amorphous InGaZnO4 with a low mass density of 5.53 g cm⁻³, O atom (neighbours Ga at 1.85 Å (which has 4 O), In at 2.08 Å (5 O), In at 2.09 Å (5 O)), pristine, quenched model 3
functional: DFT (r2SCAN)
remark: not checked against measurements; a learned potential made the glass
initial-state O 1s binding-energy shift (relative to its element's mean in the defect-free film): 0.02 eV